Relaxed structures from a DFT study of Ni on Al's site in Al2SbAs (P-4m2)

They can include metastable forms and reference structures, such as a clean host or a free molecule. Learned potentials proposed many of the starting structures, and made any amorphous part.

A periodic cell (Al47As24NiSb24, atomic moments summing to 0.9 μB), relaxed in r2SCAN+rVV10:
96
Lattice="0 8.3578 11.8363 8.3578 -12.5367 0 8.3578 12.5367 0" pbc="T T T"
Sb 8.356 -4.29 0.024
Sb 4.176 -4.175 0.017
Sb 12.539 -4.177 0.016
Sb 4.189 0.01 0.005
Sb 8.358 -0.026 0.017
Sb 12.523 0.009 0.003
Sb 4.198 4.17 0.003
Sb 8.359 4.209 0.012
Sb 12.52 4.168 0.006
Sb 8.358 8.469 0.018
Sb 8.355 -12.264 0.066
Sb 8.359 -8.624 0.073
Al 8.359 -6.415 1.641
Al 4.181 -2.077 1.601
Al 8.359 -2.145 1.604
Al 12.534 -2.079 1.6
Al 4.226 2.092 1.617
Al 8.358 2.094 1.603
Al 12.489 2.089 1.618
Al 4.182 6.259 1.598
Al 8.358 6.325 1.601
Al 12.534 6.26 1.597
Al 8.356 10.594 1.631
Ni 8.358 -10.446 1.83
As 2.113 2.105 2.874
As 14.601 2.098 2.874
As 6.258 -6.299 2.974
As 10.458 -6.297 2.976
As 6.27 -2.098 2.968
As 10.445 -2.097 2.969
As 6.296 2.095 2.981
As 10.418 2.095 2.983
As 6.272 6.277 2.965
As 10.443 6.277 2.965
As 6.262 10.478 2.972
As 10.451 10.481 2.971
Al 6.268 -4.194 4.325
Al 10.446 -4.192 4.327
Al 6.268 -0.002 4.334
Al 10.442 -0.002 4.336
Al 2.095 0.06 4.3
Al 14.615 0.057 4.302
Al 2.108 4.133 4.318
Al 14.613 4.13 4.316
Al 6.27 4.187 4.342
Al 10.442 4.188 4.342
Al 6.274 8.37 4.322
Al 10.439 8.371 4.32
Sb 8.361 -8.356 5.906
Sb 8.357 -4.181 5.917
Sb 4.171 0.015 5.923
Sb 8.355 -0.009 5.929
Sb 12.541 0.016 5.925
Sb 4.182 4.175 5.948
Sb 8.357 4.179 5.942
Sb 12.535 4.176 5.942
Sb 4.185 8.349 5.919
Sb 8.358 8.368 5.923
Sb 12.53 8.35 5.916
Sb 8.356 12.556 5.896
Al 8.357 -6.268 7.516
Al 8.357 -2.096 7.519
Al 4.191 2.085 7.545
Al 8.358 2.078 7.531
Al 12.525 2.087 7.544
Al 4.176 6.273 7.539
Al 8.358 6.275 7.523
Al 12.54 6.273 7.535
Al 4.196 10.448 7.504
Al 12.519 10.449 7.502
Al 8.357 10.469 7.503
Al 8.358 14.634 7.508
As 6.251 -2.091 8.858
As 10.462 -2.09 8.859
As 6.285 2.061 8.917
As 10.431 2.064 8.917
As 2.075 6.293 8.903
As 6.276 6.259 8.896
As 10.441 6.26 8.894
As 14.637 6.292 8.902
As 6.278 10.452 8.88
As 10.437 10.453 8.879
As 6.276 14.641 8.886
As 10.44 14.641 8.887
Al 6.274 8.357 10.246
Al 10.438 8.358 10.243
Al 6.278 12.548 10.241
Al 10.44 12.547 10.241
Al 6.272 -0.049 10.277
Al 10.444 -0.046 10.276
Al 2.09 4.197 10.253
Al 6.266 4.162 10.26
Al 10.447 4.164 10.259
Al 14.625 4.197 10.252
Al 2.079 8.4 10.272
Al 14.632 8.398 10.27

A periodic cell (Al23As12NiSb12, charge +2, net moment 1 μB), relaxed in HSE06 with forces of up to 0.13 eV/Å left:
48
Lattice="-4.1789 -8.3578 -5.9181 4.1789 -8.3578 5.9181 -8.3578 4.1789 5.9181" pbc="T T T"
Ni -4.177 -6.268 -4.047
As -6.331 -6.277 -3.096
Al -6.286 -8.356 -1.665
Al -2.101 -8.363 -1.656
Al -6.285 -4.213 -1.68
Al -2.09 -12.594 -1.572
Al -2.11 -4.192 -1.644
Sb -4.192 -8.351 -0.069
Sb -8.345 -4.206 -0.008
Sb -4.207 -4.208 -0.05
Sb 0.009 -16.516 0.135
Sb 0.044 -12.746 0.126
Al -4.189 -10.428 1.541
Al -8.256 -2.106 1.547
Al -4.172 -2.121 1.546
Al -8.338 -6.295 1.58
Al -4.191 -6.29 1.557
Al 0.002 -6.271 1.587
Al -0.013 -10.488 1.661
Al 0.021 -2.06 1.665
As -10.372 -2.099 2.84
As -2.128 -10.454 2.942
As -6.262 -10.443 2.933
As -2.091 -6.27 2.918
As -2.095 -2.101 2.937
As 2.087 -10.418 2.993
As -10.4 -6.31 2.983
As -6.264 -6.302 2.965
As -6.221 -2.102 2.962
Al -6.27 -12.486 4.327
Al -6.244 -8.4 4.323
Al -2.093 -8.351 4.265
Al 2.071 -8.306 4.348
Al -6.25 -4.201 4.292
Al -2.1 -4.191 4.282
Al -6.267 -0.005 4.307
Sb -4.142 -8.348 5.931
Sb -0.031 -8.349 5.938
Sb -8.357 -4.226 5.879
Sb -4.168 -4.187 5.914
Sb -0.015 -4.185 5.917
Sb -8.372 0.043 5.887
Sb -4.173 0.002 5.89
Al -4.212 -6.256 7.511
Al -0.132 -6.255 7.51
Al -4.166 -2.088 7.479
As -2.169 -6.242 8.925
As -6.256 -2.09 8.853

A periodic cell (Al23As12NiSb12, charge +1, net moment 2 μB), relaxed in HSE06 with forces of up to 0.18 eV/Å left:
48
Lattice="-4.1789 -8.3578 -5.9181 4.1789 -8.3578 5.9181 -8.3578 4.1789 5.9181" pbc="T T T"
Ni -4.173 -6.263 -4.137
As -6.28 -6.262 -3.018
Al -2.088 -12.568 -1.608
Al -6.279 -8.332 -1.625
Al -2.097 -8.343 -1.609
Al -6.28 -4.206 -1.619
Al -2.098 -4.195 -1.604
Sb 0.001 -16.475 0.048
Sb 0.022 -12.77 0.042
Sb -4.19 -8.353 -0.022
Sb -8.366 -4.182 0.007
Sb -4.194 -4.187 -0.009
Sb -0.001 -4.116 -0.002
Al -0.001 -10.545 1.649
Al -4.17 -10.442 1.562
Al -8.354 -6.277 1.587
Al -4.187 -6.277 1.583
Al -0.004 -6.271 1.59
Al -8.331 -2.092 1.587
Al -4.184 -2.099 1.578
Al 0.005 -1.994 1.646
As -6.259 -10.449 2.927
As -2.09 -6.268 2.941
As -10.43 -2.09 2.919
As -2.104 -10.462 2.964
As 2.103 -10.449 2.981
As -10.423 -6.267 2.974
As -6.275 -6.285 2.962
As -6.256 -2.096 2.971
As -2.098 -2.075 2.956
Al -6.261 -12.507 4.302
Al -6.245 -8.389 4.299
Al -2.087 -8.354 4.296
Al 2.075 -8.327 4.313
Al -6.263 -4.194 4.312
Al -2.087 -4.178 4.3
Al -6.266 0.005 4.31
Sb -4.166 -8.358 5.927
Sb -0.007 -8.352 5.929
Sb -8.359 -4.247 5.912
Sb -4.171 -4.181 5.906
Sb 0.006 -4.179 5.906
Sb -4.18 0.005 5.908
Al -4.189 -6.26 7.501
Al -0.04 -6.254 7.506
Al -4.171 -2.088 7.484
As -6.264 -2.091 8.845
As -2.119 -6.256 8.891

A periodic cell (Al23As12NiSb12, charge -2, net moment 1 μB), relaxed in HSE06 with forces of up to 0.16 eV/Å left:
48
Lattice="-4.1789 -8.3578 -5.9181 4.1789 -8.3578 5.9181 -8.3578 4.1789 5.9181" pbc="T T T"
As -2.115 -10.421 -2.956
As -6.249 -6.27 -3.01
As -2.127 -6.27 -3.009
Al -2.027 -12.515 -1.586
Al -6.295 -8.294 -1.619
Al -2.07 -8.296 -1.625
Al -6.31 -4.239 -1.621
Al -2.073 -4.241 -1.627
Sb -0.008 -12.687 0.049
Sb -8.365 -8.357 0.024
Sb -4.181 -8.353 -0.017
Sb -0.004 -8.374 0.017
Sb -8.383 -4.156 0.002
Sb -4.186 -4.175 -0.027
Sb -0.008 -4.167 0.019
Sb -0.019 -16.568 0.061
Al -0.006 -10.531 1.53
Al -0.003 -2.01 1.534
Al -4.186 -10.451 1.578
Al -4.186 -6.259 1.575
Al 0.01 -6.271 1.592
Al -8.386 -6.242 1.597
Al -8.389 -2.088 1.636
Al -4.168 -2.087 1.579
Ni -0.006 -14.621 1.708
As -2.088 -10.47 2.946
As -6.266 -10.452 2.967
As 2.061 -10.478 2.955
As -6.272 -6.261 2.951
As -2.093 -6.27 2.958
As 2.079 -6.279 2.979
As -6.252 -2.085 2.958
As -2.08 -2.068 2.957
Al -2.092 -8.379 4.316
Al 2.144 -8.393 4.34
Al -6.337 -8.349 4.342
Al -6.278 -4.175 4.323
Al -2.08 -4.164 4.317
Al -6.279 0.004 4.332
Al -6.346 -12.553 4.355
Sb -4.193 -8.377 5.903
Sb 0.008 -8.346 5.907
Sb -4.178 -4.181 5.923
Sb 0.018 -4.195 5.908
Al -4.208 -6.292 7.51
Al -4.189 -2.091 7.533
Al 0.009 -6.272 7.551
As -2.117 -6.276 8.871

A periodic cell (Al23As12NiSb12, charge +3), relaxed in HSE06:
48
Lattice="-4.1789 -8.3578 -5.9181 4.1789 -8.3578 5.9181 -8.3578 4.1789 5.9181" pbc="T T T"
Sb -4.182 -8.118 -5.691
Ni -4.178 -6.251 -4.032
As -6.309 -6.262 -3.128
Al -6.255 -8.357 -1.68
Al -2.125 -8.36 -1.654
Al -6.257 -4.181 -1.696
Al -2.082 -12.582 -1.57
Al -2.143 -4.178 -1.647
Sb -4.183 -12.514 0.007
Sb -8.334 -8.339 -0.046
Sb -4.196 -8.34 -0.046
Sb -8.347 -4.211 -0.01
Sb -4.22 -4.195 -0.023
Sb -0.035 -4.131 -0.033
Sb 0.043 -12.758 0.218
Al -8.254 -2.105 1.544
Al -4.201 -10.41 1.56
Al -8.337 -6.298 1.586
Al -4.198 -6.283 1.579
Al 0.002 -6.261 1.603
Al -4.193 -2.11 1.566
Al -0.011 -10.449 1.69
Al 0.016 -2.072 1.692
As -10.404 -2.096 2.821
As -6.284 -10.427 2.947
As -2.093 -6.256 2.926
As -2.105 -2.098 2.943
As -2.139 -10.426 2.952
As 2.098 -10.4 3.009
As -10.394 -6.303 2.988
As -6.276 -6.295 2.98
As -6.237 -2.093 2.987
Al -6.272 -12.464 4.324
Al -6.243 -8.39 4.323
Al -2.104 -8.328 4.271
Al -6.253 -4.196 4.301
Al -2.102 -4.183 4.286
Al -6.272 0.006 4.314
Al 2.071 -8.29 4.358
Sb -8.368 -4.211 5.878
Sb -4.165 -4.166 5.919
Sb -4.156 -8.331 5.964
Sb -0.037 -8.344 5.956
Al -4.207 -6.226 7.519
Al -0.152 -6.232 7.489
Al -4.173 -2.067 7.475
As -2.166 -6.227 8.948
As -6.251 -2.079 8.865

A periodic cell (Al23As12NiSb12, charge +3), relaxed in HSE06:
48
Lattice="-4.1789 -8.3578 -5.9181 4.1789 -8.3578 5.9181 -8.3578 4.1789 5.9181" pbc="T T T"
Ni -4.177 -6.254 -4.035
As -6.333 -6.262 -3.076
Al -6.278 -8.354 -1.662
Al -6.285 -4.184 -1.683
Al -2.084 -12.576 -1.579
Al -2.1 -8.351 -1.64
Al -2.121 -4.18 -1.626
Sb -4.191 -8.339 -0.057
Sb -4.185 -12.526 0.007
Sb -8.367 -4.201 0.012
Sb -4.224 -4.19 -0.03
Sb -0.02 -4.12 -0.015
Sb -0.005 -16.49 0.168
Sb 0.047 -12.745 0.162
Al -4.196 -10.411 1.543
Al -8.342 -6.298 1.592
Al -4.197 -6.279 1.563
Al 0.002 -6.258 1.597
Al -8.266 -2.098 1.569
Al -4.183 -2.107 1.559
Al -0.014 -10.473 1.675
Al 0.024 -2.05 1.68
As -6.272 -10.427 2.939
As -2.14 -10.432 2.95
As -2.095 -6.257 2.921
As -10.383 -2.086 2.873
As -2.097 -2.09 2.941
As 2.085 -10.411 3.01
As -10.396 -6.291 2.997
As -6.268 -6.293 2.972
As -6.226 -2.092 2.98
Al -6.276 -12.471 4.31
Al -6.244 -8.387 4.315
Al -2.106 -8.331 4.262
Al 2.067 -8.299 4.346
Al -6.251 -4.195 4.297
Al -2.101 -4.18 4.277
Al -6.276 0.006 4.313
Sb -8.348 -4.217 5.898
Sb -4.16 -4.168 5.922
Sb -4.171 0.013 5.887
Sb -4.153 -8.337 5.963
Sb -0.042 -8.339 5.951
Al -4.219 -6.232 7.522
Al -0.138 -6.238 7.506
Al -4.176 -2.072 7.482
As -2.169 -6.232 8.936
As -6.257 -2.08 8.868

A periodic cell (Al23As12NiSb12, charge -3), relaxed in HSE06:
48
Lattice="-4.1789 -8.3578 -5.9181 4.1789 -8.3578 5.9181 -8.3578 4.1789 5.9181" pbc="T T T"
As -2.113 -10.428 -2.95
As -6.167 -6.268 -3.043
As -2.203 -6.288 -3.05
Al -2.073 -4.286 -1.654
Al -1.984 -12.515 -1.566
Al -6.275 -8.277 -1.641
Al -2.067 -8.285 -1.649
Al -6.307 -4.264 -1.634
Sb -4.138 -12.566 0.006
Sb -8.342 -8.365 0.033
Sb -4.171 -8.364 -0.014
Sb -0.005 -8.379 0.026
Sb -8.379 -4.161 0.01
Sb -4.178 -4.185 -0.032
Sb -0.012 -4.193 0.022
Sb -0.012 -16.546 0.118
Sb -0.011 -12.745 0.118
Al -0.001 -10.549 1.52
Al 0.009 -2.021 1.52
Al -4.189 -10.458 1.595
Al -4.181 -6.264 1.579
Al 0.024 -6.284 1.608
Al -8.379 -6.246 1.61
Al -4.156 -2.1 1.584
Ni -0.008 -14.646 1.697
Al -8.422 -2.109 1.671
As -6.269 -10.466 2.996
As -2.083 -10.476 2.954
As 2.059 -10.502 2.963
As -6.261 -6.268 2.967
As -2.087 -6.277 2.975
As 2.091 -6.294 3.006
As -6.246 -2.098 2.96
As -2.066 -2.078 2.964
Al -2.088 -8.391 4.337
Al -6.271 -4.179 4.336
Al -2.064 -4.167 4.336
Al -6.268 -0.014 4.347
Al -6.367 -12.581 4.387
Al -6.372 -8.357 4.378
Al 2.186 -8.425 4.363
Sb -4.2 -8.399 5.917
Sb 0.029 -8.351 5.916
Sb -4.168 -4.192 5.943
Al -4.204 -6.314 7.529
Al 0.05 -6.286 7.587
Al -4.185 -2.092 7.556
As -2.103 -6.297 8.881

A periodic cell (Al23As12NiSb12, charge -3, net moment 2 μB), relaxed in HSE06:
48
Lattice="-4.1789 -8.3578 -5.9181 4.1789 -8.3578 5.9181 -8.3578 4.1789 5.9181" pbc="T T T"
As -6.262 -6.273 -2.987
As -2.114 -10.435 -2.946
Al -2.021 -12.525 -1.577
Al -6.294 -8.306 -1.605
Al -2.059 -8.311 -1.611
Al -6.305 -4.242 -1.602
Al -2.06 -4.249 -1.61
Sb -8.362 -8.374 0.037
Sb -4.173 -8.366 -0.012
Sb 0.004 -8.389 0.03
Sb -8.382 -4.172 0.019
Sb -4.175 -4.188 -0.018
Sb 0.003 -4.176 0.031
Sb -0.007 -16.585 0.054
Sb -0.001 -12.703 0.058
Al 0.002 -10.545 1.54
Al 0.001 -2.022 1.545
Al -4.176 -10.46 1.593
Al -8.38 -6.262 1.616
Al -4.181 -6.274 1.588
Al 0.016 -6.281 1.607
Al -8.377 -2.1 1.644
Al -4.163 -2.099 1.588
Ni -0.006 -14.649 1.736
As -10.467 -2.098 2.928
As -6.253 -10.462 2.977
As -2.078 -10.48 2.958
As 2.068 -10.489 2.963
As -6.264 -6.279 2.96
As -2.087 -6.283 2.967
As 2.082 -6.291 2.991
As -6.243 -2.101 2.97
As -2.079 -2.079 2.968
Al -6.331 -8.36 4.345
Al -2.09 -8.389 4.322
Al 2.153 -8.409 4.343
Al -6.271 -4.192 4.327
Al -2.08 -4.175 4.322
Al -6.269 -0.009 4.334
Al -6.33 -12.566 4.352
Sb -4.193 -8.385 5.916
Sb 0.018 -8.362 5.908
Sb -4.176 -4.189 5.936
Sb 0.024 -4.2 5.912
Al -4.197 -6.299 7.524
Al 0.013 -6.283 7.547
Al -4.182 -2.103 7.555
As -2.1 -6.286 8.88

A periodic cell (Al23As12NiSb12, charge +3), relaxed in HSE06:
48
Lattice="-4.1789 -8.3578 -5.9181 4.1789 -8.3578 5.9181 -8.3578 4.1789 5.9181" pbc="T T T"
Ni -4.177 -6.264 -4.038
As -6.331 -6.271 -3.112
Al -6.249 -8.354 -1.687
Al -6.254 -4.203 -1.695
Al -2.085 -12.592 -1.551
Al -2.099 -8.357 -1.644
Al -2.11 -4.191 -1.634
Sb -4.19 -8.345 -0.062
Sb -8.337 -4.221 -0.042
Sb -4.205 -4.204 -0.045
Sb 0.039 -12.739 0.149
Sb 0 -16.512 0.155
Al -4.184 -10.421 1.54
Al -4.165 -2.117 1.544
Al -8.341 -6.297 1.646
Al -4.184 -6.285 1.558
Al 0.005 -6.266 1.58
Al -8.253 -2.106 1.595
Al -0.011 -10.477 1.661
Al 0.026 -2.06 1.663
As -10.376 -2.097 2.844
As -6.251 -10.435 2.946
As -2.127 -10.445 2.938
As -2.086 -6.264 2.913
As -2.089 -2.099 2.928
As 2.076 -10.409 3.01
As -10.409 -6.31 3.001
As -6.254 -6.304 2.975
As -6.21 -2.1 2.966
Al -6.296 -12.476 4.343
Al -6.265 -8.396 4.338
Al -2.072 -8.343 4.253
Al -6.272 -4.198 4.296
Al -2.07 -4.185 4.267
Al -6.29 0 4.306
Al 2.07 -8.301 4.368
Sb -4.161 0.006 5.847
Sb -4.138 -8.334 5.91
Sb -0.038 -8.344 5.945
Sb -8.359 -4.221 5.885
Sb -4.162 -4.168 5.879
Sb -0.014 -4.178 5.923
Sb -8.375 0.047 5.891
Al -0.139 -6.247 7.508
Al -4.168 -2.081 7.55
Al -4.219 -6.239 7.567
As -2.166 -6.229 8.936
As -6.268 -2.085 8.871

A periodic cell (Al23As12NiSb12, charge -1), relaxed in HSE06 with forces of up to 0.15 eV/Å left:
48
Lattice="-4.1789 -8.3578 -5.9181 4.1789 -8.3578 5.9181 -8.3578 4.1789 5.9181" pbc="T T T"
As -6.227 -6.268 -3.025
As -2.09 -10.419 -2.935
Al -2.066 -12.558 -1.611
Al -6.287 -8.285 -1.611
Al -2.078 -8.288 -1.619
Al -6.296 -4.25 -1.607
Al -2.075 -4.234 -1.603
Sb -0.011 -16.45 0.009
Sb -0.009 -8.439 0.014
Sb -8.362 -8.349 0.016
Sb -4.176 -8.345 -0.016
Sb -8.37 -4.155 0.015
Sb -4.184 -4.182 -0.009
Sb -0.002 -4.1 0.032
Al 0.005 -10.609 1.595
Al -4.154 -10.453 1.553
Al -4.188 -6.267 1.589
Al -0.007 -6.273 1.562
Al -8.377 -6.249 1.597
Al -8.376 -2.085 1.641
Al -4.171 -2.086 1.584
Al 0.003 -1.931 1.6
Ni 0.007 -14.627 1.689
As -6.241 -10.453 2.918
As -2.086 -6.273 2.95
As -10.488 -2.075 2.899
As -2.084 -10.488 2.958
As 2.091 -10.476 2.974
As -6.279 -6.274 2.966
As -6.252 -2.083 2.969
As -2.086 -2.053 2.966
Al -6.288 -12.514 4.325
Al -6.274 -8.388 4.314
Al -2.079 -8.377 4.309
Al 2.094 -8.352 4.316
Al -6.274 -4.18 4.324
Al -2.071 -4.167 4.305
Al -6.276 0.013 4.335
Sb -8.348 -8.633 5.923
Sb -4.171 -8.379 5.91
Sb 0 -8.341 5.921
Sb -4.169 -4.184 5.908
Sb 0.016 -4.206 5.906
Al -4.191 -6.282 7.502
Al -4.179 -2.092 7.502
Al 0.012 -6.267 7.562
As -6.287 -2.101 8.844
As -2.118 -6.261 8.886

A periodic cell (Al23As12NiSb12, charge -1, net moment 2 μB), relaxed in HSE06 with forces of up to 0.11 eV/Å left:
48
Lattice="-4.1789 -8.3578 -5.9181 4.1789 -8.3578 5.9181 -8.3578 4.1789 5.9181" pbc="T T T"
As -2.093 -10.446 -2.954
As -6.324 -6.269 -3.021
Al -2.048 -12.537 -1.57
Al -6.289 -8.318 -1.629
Al -2.069 -8.322 -1.628
Al -6.297 -4.216 -1.633
Al -2.072 -4.212 -1.622
Sb 0.006 -12.682 0.048
Sb -8.355 -8.354 0.008
Sb -0.001 -8.382 0.008
Sb -4.179 -8.348 -0.033
Sb -8.353 -4.165 0.001
Sb -4.187 -4.191 -0.035
Sb -0.004 -4.155 0.016
Sb 0 -16.569 0.055
Al -0.001 -10.518 1.557
Al -4.186 -10.441 1.57
Al -8.369 -6.255 1.592
Al -4.186 -6.269 1.575
Al 0.016 -6.27 1.587
Al -8.314 -2.086 1.602
Al -4.155 -2.097 1.564
Al 0.007 -2.018 1.562
Ni 0.005 -14.623 1.745
As -2.091 -10.458 2.937
As -2.087 -6.27 2.944
As -10.389 -2.087 2.91
As -2.077 -2.081 2.949
As -6.267 -10.451 2.964
As 2.073 -10.452 2.963
As -6.27 -6.272 2.963
As 2.096 -6.274 2.974
As -6.223 -2.087 2.957
Al -6.299 -8.364 4.347
Al -2.091 -8.369 4.306
Al -6.268 -4.177 4.323
Al -2.086 -4.173 4.309
Al -6.272 0.003 4.332
Al -6.304 -12.534 4.357
Al 2.125 -8.366 4.354
Sb -4.171 -8.366 5.909
Sb -0.01 -8.35 5.908
Sb -4.173 -4.185 5.916
Sb -0.002 -4.185 5.907
Al -4.204 -6.28 7.506
Al -0.052 -6.266 7.519
Al -4.179 -2.092 7.507
As -2.131 -6.266 8.888

A periodic cell (Al23As12NiSb12, charge +1), relaxed in HSE06 with forces of up to 0.11 eV/Å left:
48
Lattice="-4.1789 -8.3578 -5.9181 4.1789 -8.3578 5.9181 -8.3578 4.1789 5.9181" pbc="T T T"
Ni -4.171 -6.261 -3.995
As -6.338 -6.274 -3.167
Al -6.26 -8.343 -1.687
Al -2.105 -8.339 -1.667
Al -6.251 -4.215 -1.698
Al -2.111 -4.205 -1.659
Al -2.084 -12.596 -1.53
Sb -4.189 -8.35 -0.061
Sb -8.32 -8.349 -0.032
Sb -8.305 -4.211 -0.031
Sb -4.192 -4.207 -0.048
Sb 0.016 -16.477 0.175
Sb 0.016 -12.767 0.162
Al -8.217 -2.104 1.537
Al -4.164 -2.107 1.54
Al -4.194 -10.43 1.55
Al -8.341 -6.287 1.584
Al -4.204 -6.29 1.569
Al -0.003 -6.268 1.592
Al -0.001 -10.485 1.674
Al 0.025 -2.051 1.673
As -10.362 -2.098 2.77
As -6.266 -10.432 2.946
As -2.122 -10.443 2.939
As -2.101 -6.273 2.921
As -2.096 -2.102 2.933
As 2.1 -10.407 3.011
As -10.402 -6.309 2.997
As -6.281 -6.31 2.984
As -6.204 -2.097 2.968
Al -2.099 -8.348 4.293
Al -6.252 -4.196 4.305
Al -2.108 -4.189 4.292
Al -6.251 0.003 4.321
Al -6.267 -12.462 4.372
Al -6.262 -8.408 4.374
Al 2.095 -8.291 4.395
Sb -4.154 -8.338 5.929
Sb -0.036 -8.343 5.917
Sb -8.373 -4.224 5.879
Sb -4.179 -4.175 5.915
Sb -0.038 -4.178 5.908
Sb -8.375 0.044 5.885
Al -0.162 -6.251 7.503
Al -4.207 -6.245 7.518
Al -4.172 -2.079 7.49
As -6.265 -2.085 8.869
As -2.179 -6.225 8.953

A periodic cell (Al23As12NiSb12, charge +1), relaxed in HSE06:
48
Lattice="-4.1789 -8.3578 -5.9181 4.1789 -8.3578 5.9181 -8.3578 4.1789 5.9181" pbc="T T T"
Ni -4.171 -6.265 -4.033
As -6.348 -6.271 -3.094
Al -6.276 -8.354 -1.662
Al -6.276 -4.201 -1.67
Al -2.083 -8.344 -1.639
Al -2.091 -4.198 -1.624
Al -2.094 -12.585 -1.547
Sb -4.186 -8.349 -0.066
Sb -8.335 -8.354 -0.02
Sb -8.33 -4.199 -0.007
Sb -4.194 -4.201 -0.05
Sb 0.017 -16.53 0.11
Sb 0.014 -12.72 0.101
Al -4.189 -10.431 1.537
Al -4.163 -2.103 1.532
Al -8.345 -6.287 1.588
Al -4.201 -6.286 1.556
Al -0.002 -6.267 1.593
Al -8.243 -2.095 1.562
Al -0.003 -10.491 1.661
Al 0.027 -2.046 1.661
As -10.357 -2.093 2.848
As -6.255 -10.431 2.939
As -2.123 -10.444 2.937
As -2.102 -6.273 2.919
As -2.095 -2.099 2.931
As 2.092 -10.423 3.003
As -10.408 -6.297 2.996
As -6.273 -6.299 2.972
As -6.204 -2.095 2.962
Al -6.262 -12.474 4.348
Al -2.103 -8.349 4.295
Al -6.249 -4.193 4.306
Al -2.109 -4.188 4.289
Al -6.253 0.001 4.323
Al -6.259 -8.397 4.359
Al 2.088 -8.309 4.375
Sb -4.159 -8.343 5.926
Sb -0.032 -8.339 5.91
Sb -8.354 -4.222 5.895
Sb -4.175 -4.176 5.917
Sb -0.037 -4.186 5.905
Sb -8.358 0.047 5.902
Al -4.211 -6.252 7.515
Al -0.137 -6.256 7.51
Al -4.171 -2.084 7.495
As -2.17 -6.237 8.933
As -6.266 -2.087 8.87

A periodic cell (Al23As12NiSb12, net moment 3 μB), relaxed in HSE06:
48
Lattice="-4.1789 -8.3578 -5.9181 4.1789 -8.3578 5.9181 -8.3578 4.1789 5.9181" pbc="T T T"
As -6.22 -6.267 -3.014
As -2.134 -6.272 -3.009
As -2.083 -10.448 -2.948
Al -2.09 -12.544 -1.584
Al -6.266 -8.331 -1.621
Al -2.1 -8.336 -1.615
Al -6.268 -4.21 -1.616
Al -2.1 -4.207 -1.612
Sb 0.009 -16.673 0.031
Sb 0.009 -12.564 0.017
Sb -8.35 -8.355 -0.008
Sb -4.182 -8.361 -0.013
Sb -0.007 -8.374 -0.011
Sb -8.35 -4.18 -0.002
Sb -4.181 -4.177 -0.011
Sb -0.006 -4.167 -0.009
Ni 0.001 -14.616 1.605
Al -0.001 -10.458 1.634
Al -4.178 -10.444 1.58
Al -8.362 -6.271 1.584
Al -4.181 -6.27 1.572
Al 0.004 -6.269 1.6
Al -8.375 -2.094 1.599
Al -4.184 -2.092 1.579
Al -0.003 -2.077 1.627
As -6.266 -10.451 2.956
As -2.099 -10.453 2.97
As 2.098 -10.451 2.975
As -6.269 -6.272 2.951
As -2.093 -6.271 2.953
As -6.272 -2.091 2.957
As -2.1 -2.086 2.964
Al -6.265 -12.534 4.328
Al -6.262 -8.364 4.319
Al -2.092 -8.357 4.325
Al 2.096 -8.353 4.339
Al -6.266 -4.182 4.314
Al -2.093 -4.18 4.319
Al -6.264 0.001 4.319
Sb -4.18 -8.358 5.923
Sb 0.001 -8.353 5.918
Sb -4.182 -4.181 5.917
Sb -0.004 -4.182 5.917
Al -4.18 -6.266 7.51
Al 0.014 -6.266 7.52
Al -4.176 -2.086 7.502
As -2.088 -6.265 8.878
As -6.262 -2.092 8.882

A periodic cell (Al23As12NiSb12, net moment 1 μB), relaxed in HSE06:
48
Lattice="-4.1789 -8.3578 -5.9181 4.1789 -8.3578 5.9181 -8.3578 4.1789 5.9181" pbc="T T T"
Ni -4.171 -6.265 -4.122
As -6.329 -6.271 -3.027
Al -2.104 -12.563 -1.598
Al -6.297 -8.31 -1.618
Al -2.07 -8.317 -1.616
Al -6.294 -4.234 -1.619
Al -2.07 -4.219 -1.612
Sb -0.004 -16.501 0.014
Sb -0.003 -12.745 0.008
Sb -8.363 -8.355 0.012
Sb -4.179 -8.335 -0.042
Sb -8.354 -4.166 0.01
Sb -4.178 -4.199 -0.033
Sb 0.005 -4.113 0.005
Al -4.167 -10.436 1.542
Al -0.004 -10.557 1.636
Al -8.354 -6.261 1.588
Al -4.187 -6.272 1.578
Al -0.018 -6.269 1.581
Al -8.305 -2.088 1.605
Al -4.16 -2.101 1.563
Al 0.015 -1.98 1.633
As -6.246 -10.448 2.918
As 2.067 -6.273 2.927
As -10.379 -2.088 2.909
As -2.107 -10.477 2.959
As 2.092 -10.458 2.983
As -10.424 -6.259 2.983
As -6.271 -6.286 2.972
As -2.096 -6.266 2.952
As -6.221 -2.09 2.962
As -2.087 -2.062 2.954
Al -6.263 -12.504 4.326
Al -6.258 -8.392 4.322
Al -2.082 -8.367 4.304
Al 2.074 -8.336 4.324
Al -6.261 -4.185 4.317
Al -2.086 -4.164 4.308
Al -6.262 0.006 4.321
Sb -4.162 -8.369 5.912
Sb -0.011 -8.348 5.92
Sb -8.355 -4.251 5.919
Sb -4.174 -4.183 5.914
Sb -0.011 -4.192 5.912
Al -4.201 -6.275 7.502
Al -0.059 -6.264 7.526
Al -4.182 -2.091 7.502
As -2.141 -6.252 8.895
